First-principles data

| Compound | Symmetry | Case | Method | Remark | Surface energy [J/m2] |
|---|---|---|---|---|---|
| AlCoCuRu(110) surface | F-43m, no. 216 | 8.2 Å slab | HISS | doubtful: it includes the strain energy of another functional's geometry | 1.53 |
| HfTiMoPd | P4mm | (110) surface, 9.1 Å film | PET-OMAD-S (machine-learned potential) | - | 1.99 |
| Nb₅Ru₃(110) surface | P4/mmm, no. 123 | 9.0 Å slab | r²SCAN | - | 2.25 |
| Rh₂Sn(110) surface | Pnma, no. 62 | 8.4 Å slab | PET-OMAD-S (machine-learned potential) | - | 1.72 |
| Ga₃Rh₂Ru(10-10) surface | P-3m1, no. 164 | 3.7 Å slab | SevenNet-l3i5 (machine-learned potential) | - | 1.76 |
| HgS₃Zn₂(100) surface | Imm2, no. 44 | 5.8 Å slab | r²SCAN | - | 0.45 |
| BiGaGe₂(110) surface | I-42d, no. 122 | 8.5 Å slab | TM | doubtful: it includes the strain energy of another functional's geometry | 0.70 |
| Au₃Pt(110) surface | Pmmm, no. 47 | 7.0 Å slab | r²SCAN | - | 1.07 |